Simulation summary

Crystal & System & Method & Remark & Binding energy E$_b$ of the carbon 1s level with respect to the vacuum level of the surface without adsorbates (calibrated to one measured line) [eV] \\
\hline
amorphous SiO$_2$ after drying, with 1.4 free OH/nm² and exposed, strained Si centers & C atom (in C4H10Ga; bonded to 2 H, C and Ga; one of 2 alike) of reacted GaEt3 (split into C4H10Ga (on O) and C2H5 (on Si)), adsorption density 0.69 nm⁻² & PBEsol ΔSCF on r2SCAN+rVV10 geometries & its lab check passed, but had no case like this; one small patch, and a learned potential made the glass; the surface is metastable, as it has a lower form; other products may be lower & 289.64 \\